Task: estimate the PBE0-D3(BJ)/SMD//B3LYP-D4 result for Ga-As bond breaking by OH⁻(aq) in GaAs modeled as a Ga(OH)<sub>2</sub>(H<sub>2</sub>O)-AsH<sub>2</sub> cluster (1 further explicit water, etchant at 1 mol/L, hydrolysis) (remark: this method missed its lab check; the change with temperature is unreliable; the metal has fewer neighbors than in many solids, so may react far more easily than its film; the metal may hold too few waters; with so few waters the barrier may be far off; ωB97M-V's barriers on metals are below measured ones).
Answer: log10 of the Eyring rate per bond in s⁻¹ (80 °C, 1 mol/L of etchant) -1.0

Q: What does r2SCAN-D4/SMD//B3LYP-D4 give for the breaking of the Si-C bond by H2O attack on Si(OH)<sub>3</sub>-CH<sub>3</sub> (a molecular model of low-k organosilicate) in aqueous media (1 further explicit water, in pure water, direct path with no adduct) (remark: this method missed its lab check; the change with temperature is unreliable)?
A: The log10 of the Eyring rate per bond in s⁻¹ (80 °C, in pure water) is -16.4 and the log10 of the Eyring rate per bond in s⁻¹ (160 °C, in pure water) is -12.3.

Task: estimate the r2SCAN-D4/SMD//B3LYP-D4 result for the aqueous cleavage of the Si-C bond of Si(OH)2F-CH2SiH3 (a cluster model of SiC or SiCO) by two HF (3 further explicit waters, etchant at 1 mol/L, its parts already together, associative path) (remark: this method missed its lab check; the change with temperature is unreliable; B3LYP-D4 and ωB97M-V disagree, so the saddle may be misplaced).
Answer: log10 of the Eyring rate per bond in s⁻¹ (80 °C, 1 mol/L of preassociated etchant) -7.0

Task: estimate the PBE0-D3(BJ)/SMD//B3LYP-D4 result for Si-N bond breaking by OH⁻(aq) in SiCN modeled as a Si(OH)<sub>3</sub>-N(CH<sub>3</sub>)SiH<sub>3</sub> cluster (3 further explicit waters, etchant at 1 mol/L, associative path) (remark: this method missed its lab check; the change with temperature is unreliable; ωB97M-V's Si-N barriers are far below those from measured etch rates).
Answer: log10 of the Eyring rate per bond in s⁻¹ (80 °C, 1 mol/L of etchant) 2.6

Task: estimate the r2SCAN-D4/SMD//B3LYP-D4 result for the aqueous cleavage of the Ti-O bond of Ti(OH)3-OSi(OH)3 (a cluster model of a silicate of Ti) by H2O2 (keeping its O-O bond) (3 further explicit waters, etchant at 1 mol/L, a path on which the metal first binds the new group) (remark: this method missed its lab check; the change with temperature is unreliable; the metal has fewer neighbors than in many solids, so may react far more easily than its film; the metal may hold too few waters; ωB97M-V's barriers on metals are below measured ones; forms with a further bridge, which can be much lower, were left out).
Answer: log10 of the Eyring rate per bond in s⁻¹ (80 °C, 1 mol/L of etchant) 7.2

Task: estimate the PBE0-D3(BJ)/SMD//B3LYP-D4 result for Ga-O bond cleavage by H<sub>3</sub>PO<sub>4</sub> in aqueous solution in Ga(OH)<sub>2</sub>(H<sub>2</sub>O)-OIn(OH)<sub>2</sub>(H<sub>2</sub>O) (a cluster model for In, Ga, Zn or Sn oxides such as IGZO or ITO) (3 further explicit waters, etchant at 1 mol/L, a path on which the metal first binds the new group) (remark: this method missed its lab check; the change with temperature is unreliable; the metal has fewer neighbors than in many solids, so may react far more easily than its film; the metal may hold too few waters; ωB97M-V's barriers on metals are below measured ones; forms with a further bridge, which can be much lower, were left out).
Answer: log10 of the Eyring rate per bond in s⁻¹ (80 °C, 1 mol/L of etchant) 5.8 and log10 of the Eyring rate per bond in s⁻¹ (160 °C, 1 mol/L of etchant) 7.3

Q: What does ωB97M-V/C-PCM//B3LYP-D4 give for NH<sub>3</sub>-promoted aqueous hydrolysis of the Si-H bond of the native-oxide-on-silicon model cluster Si(OSiH<sub>3</sub>)<sub>2</sub>(SiH<sub>3</sub>)-H (3 further explicit waters, etchant at 1 mol/L, associative path) (remark: this method missed its lab check; the change with temperature is unreliable)?
A: The log10 of the Eyring rate per bond in s⁻¹ (80 °C, 1 mol/L of etchant) is 0.9.

Q: What does ωB97M-V/C-PCM//B3LYP-D4 give for the aqueous cleavage of the Si-O bond of Si(CH<sub>3</sub>)<sub>2</sub>-O in the ring Si(CH<sub>3</sub>)<sub>2</sub>O(SiH<sub>2</sub>O)<sub>2</sub> (a cluster model of a low-k organosilicate) by H<sub>3</sub>PO<sub>4</sub> (3 further explicit waters, etchant at 1 mol/L, direct path with no adduct) (remark: this method missed its lab check; the change with temperature is unreliable)?
A: The log10 of the Eyring rate per bond in s⁻¹ (80 °C, 1 mol/L of etchant) is -5.1 and the log10 of the Eyring rate per bond in s⁻¹ (160 °C, 1 mol/L of etchant) is -3.7.

Q: What does ωB97M-V/C-PCM//B3LYP-D4 give for the aqueous cleavage of the In-As bond of InCl2(H2O)-AsH2 (a cluster model of InAs) by acid hydrolysis with H3O⁺ (3 further explicit waters, etchant at 1 mol/L, hydrolysis) (remark: this method missed its lab check; the change with temperature is unreliable; the metal has fewer neighbors than in many solids, so may react far more easily than its film; the metal may hold too few waters; ωB97M-V's barriers on metals are below measured ones)?
A: The log10 of the Eyring rate per bond in s⁻¹ (80 °C, 1 mol/L of etchant) is -0.3 and the log10 of the Eyring rate per bond in s⁻¹ (160 °C, 1 mol/L of etchant) is 0.3.

Q: What does r2SCAN-D4/SMD//B3LYP-D4 give for the wet-etch step in which aqueous F⁻ breaks the Ge-O bond of the SiGe cluster model GeH<sub>2</sub>(SiH<sub>3</sub>)-OH (3 further explicit waters, etchant at 1 mol/L, associative path) (remark: this method missed its lab check; the change with temperature is unreliable; rough, as its top isn't a saddle)?
A: The log10 of the Eyring rate per bond in s⁻¹ (80 °C, 1 mol/L of etchant) is -0.6.

Q: What does LC-ωPBE-D3(BJ)/SMD//B3LYP-D4 give for peroxyacetic acid oxidation of the Ge-Ge bond in Ge(SiH<sub>3</sub>)<sub>2</sub>(OH)-GeH<sub>3</sub>, a cluster model of SiGe, in water (3 further explicit waters, etchant at 1 mol/L, one-step oxidation) (remark: this method missed its lab check; ωB97M-V's barriers for Ge and SiGe are far above those from measured etch rates)?
A: The log10 of the Eyring rate per bond in s⁻¹ (25 °C, 1 mol/L of etchant) is -12.6.

Q: What does ωB97M-V/C-PCM//B3LYP-D4 give for Si-Ge bond breaking by HF<sub>2</sub>⁻(aq) in SiGe modeled as a SiH<sub>2</sub>(GeH<sub>3</sub>)-GeH<sub>3</sub> cluster (6 further explicit waters, etchant at 1 mol/L, associative path) (remark: this method missed its lab check; the change with temperature is unreliable; rough, as its top isn't a saddle; ωB97M-V's barriers for Ge and SiGe are far above those from measured etch rates)?
A: The log10 of the Eyring rate per bond in s⁻¹ (80 °C, 1 mol/L of etchant) is -2.1.

Task: estimate the DLPNO-CCSD(T)/CBS//B3LYP-D4 plus ωB97M-V/SMD solvation result for Si–F bond cleavage in Si(OH)<sub>3</sub>-F by OH⁻ in aqueous solution (1 further explicit water, etchant at 1 mol/L, associative path) (remark: this method missed its lab check; the change with temperature is unreliable; with so few waters the barrier may be far off).
Answer: log10 of the Eyring rate per bond in s⁻¹ (80 °C, 1 mol/L of etchant) 5.5

Task: estimate the PBE0-D3(BJ)/SMD//B3LYP-D4 result for the aqueous cleavage of the Si-C bond of Si(OH)F2-CH2SiH3 (a cluster model of SiC or SiCO) by OH⁻ with N(CH3)4⁺ (3 further explicit waters, etchant at 1 mol/L, its parts already together, associative path) (remark: this method missed its lab check; the change with temperature is unreliable).
Answer: log10 of the Eyring rate per bond in s⁻¹ (80 °C, 1 mol/L of preassociated etchant) -4.8

Task: estimate the r2SCAN-D4/SMD//B3LYP-D4 result for the aqueous wet-etch step in which HF breaks the Si-Br bond of Si(SiH<sub>3</sub>)<sub>3</sub>-Br (a cluster model for silicon previously etched with a halogen) (3 further explicit waters, etchant at 1 mol/L, associative path) (remark: this method missed its lab check; the change with temperature is unreliable).
Answer: log10 of the Eyring rate per bond in s⁻¹ (80 °C, 1 mol/L of etchant) 6.8

Task: estimate the ωB97M-V/C-PCM//B3LYP-D4 result for the oxidation of the Si–Ge bond in Si(OH)<sub>3</sub>-GeH<sub>3</sub> (a cluster model of SiGe) by aqueous H<sub>2</sub>O<sub>2</sub> in the presence of NH<sub>3</sub> (3 further explicit waters, etchant at 1 mol/L, its parts already together, multistep oxidation) (remark: this method missed its lab check; the change with temperature is unreliable; ωB97M-V's barriers for Ge and SiGe are far above those from measured etch rates).
Answer: log10 of the Eyring rate per bond in s⁻¹ (80 °C, 1 mol/L of preassociated etchant) 2.6

Task: estimate the PBE0-D3(BJ)/SMD//B3LYP-D4 result for cleavage of the scandium-nitrogen (Sc-N) bond of the ScN model cluster Sc(OH)<sub>2</sub>(H<sub>2</sub>O)-NHSc(OH)<sub>2</sub>(H<sub>2</sub>O) by H<sub>2</sub>O<sub>2</sub> in water, the O-O bond of H<sub>2</sub>O<sub>2</sub> remaining whole (3 further explicit waters, etchant at 1 mol/L, a path on which the metal first binds the new group) (remark: this method missed its lab check; the change with temperature is unreliable; the metal has fewer neighbors than in many solids, so may react far more easily than its film; the metal may hold too few waters; ωB97M-V's barriers on metals are below measured ones; forms with a further bridge, which can be much lower, were left out).
Answer: log10 of the Eyring rate per bond in s⁻¹ (80 °C, 1 mol/L of etchant) 5.5

Q: What does r2SCAN-D4/SMD//B3LYP-D4 give for the aqueous cleavage of the Hf-N bond of Hf(NH2)3-NHHf(NH2)3 (a cluster model of a nitrogen-rich nitride of Hf) by HF2⁻ (3 further explicit waters, etchant at 1 mol/L, a path on which the metal first binds the new group) (remark: this method missed its lab check; the change with temperature is unreliable; the metal has fewer neighbors than in many solids, so may react far more easily than its film; the metal may hold too few waters; ωB97M-V's barriers on metals are below measured ones; forms with a further bridge, which can be much lower, were left out)?
A: The log10 of the Eyring rate per bond in s⁻¹ (80 °C, 1 mol/L of etchant) is 6.6.

Q: What does PBE0-D3(BJ)/SMD//B3LYP-D4 give for Sc–N bond cleavage in Sc(OH)F(H<sub>2</sub>O)-NHSc(OH)<sub>2</sub>(H<sub>2</sub>O) (a cluster model of ScN) by H<sub>3</sub>PO<sub>4</sub> in aqueous solution (3 further explicit waters, etchant at 1 mol/L, a path on which the metal first binds the new group) (remark: this method missed its lab check; the change with temperature is unreliable; the metal has fewer neighbors than in many solids, so may react far more easily than its film; the metal may hold too few waters; ωB97M-V's barriers on metals are below measured ones; forms with a further bridge, which can be much lower, were left out)?
A: The log10 of the Eyring rate per bond in s⁻¹ (80 °C, 1 mol/L of etchant) is 5.3 and the log10 of the Eyring rate per bond in s⁻¹ (160 °C, 1 mol/L of etchant) is 6.6.

Task: estimate the ωB97M-V/C-PCM//B3LYP-D4 result for Si–N bond cleavage in the silicon nitride cluster model Si(NHSiH<sub>3</sub>)(OH)<sub>2</sub>-NHSiH<sub>3</sub> by HF with H<sub>3</sub>PO<sub>4</sub> in aqueous solution (3 further explicit waters, etchant at 1 mol/L, its parts already together, associative path) (remark: this method missed its lab check; the change with temperature is unreliable; ωB97M-V's Si-N barriers are far below those from measured etch rates).
Answer: log10 of the Eyring rate per bond in s⁻¹ (80 °C, 1 mol/L of preassociated etchant) 5.3 and log10 of the Eyring rate per bond in s⁻¹ (160 °C, 1 mol/L of preassociated etchant) 4.6

Task: estimate the DLPNO-CCSD(T)/CBS//B3LYP-D4 plus ωB97M-V/SMD solvation result for Si–Ge bond oxidation in SiH<sub>2</sub>(GeH<sub>3</sub>)-GeH<sub>3</sub> (SiGe model cluster) by aqueous HO<sub>2</sub>⁻ (no further explicit waters, etchant at 1 mol/L, multistep oxidation) (remark: this method missed its lab check; the change with temperature is unreliable; another path, with a much lower barrier, may be taken instead; with so few waters the barrier may be far off; ωB97M-V's barriers for Ge and SiGe are far above those from measured etch rates).
Answer: log10 of the Eyring rate per bond in s⁻¹ (80 °C, 1 mol/L of etchant) 7.2

Task: estimate the ωB97M-V/C-PCM//B3LYP-D4 result for the aqueous oxidation of the Si-C bond of Si(OSiH<sub>3</sub>)(OH)<sub>2</sub>-CH<sub>3</sub> (a cluster model of a low-k organosilicate) by peracetic acid (3 further explicit waters, etchant at 1 mol/L, multistep oxidation) (remark: this method missed its lab check; the change with temperature is unreliable; B3LYP-D4 and ωB97M-V disagree, so the saddle may be misplaced; probably too high, as this functional overestimates saddles with a long O-O bond).
Answer: log10 of the Eyring rate per bond in s⁻¹ (80 °C, 1 mol/L of etchant) -13.7

Q: What does PBE0-D3(BJ)/SMD//B3LYP-D4 give for the reaction of YCl<sub>2</sub>(H<sub>2</sub>O)–OY(OH)<sub>2</sub>(H<sub>2</sub>O) (model compound for Y<sub>2</sub>O<sub>3</sub>) with HF and the H<sub>3</sub>O⁺ ion that cleaves the Y–O linkage in water (3 further explicit waters, etchant at 1 mol/L, its parts already together, a path on which the metal first binds the new group) (remark: this method missed its lab check; the change with temperature is unreliable; the metal has fewer neighbors than in many solids, so may react far more easily than its film; the metal may hold too few waters; ωB97M-V's barriers on metals are below measured ones; forms with a further bridge, which can be much lower, were left out)?
A: The log10 of the Eyring rate per bond in s⁻¹ (80 °C, 1 mol/L of preassociated etchant) is 7.6.

Task: estimate the ωB97M-V/C-PCM//B3LYP-D4 result for the aqueous cleavage of the Si-O bond of Si-OH at a corner of the cube Si8O12, whose other corners bear H (a cluster model of SiO2) by F⁻ (3 further explicit waters, etchant at 1 mol/L, associative path) (remark: this method missed its lab check; the change with temperature is unreliable).
Answer: log10 of the Eyring rate per bond in s⁻¹ (80 °C, 1 mol/L of etchant) -5.0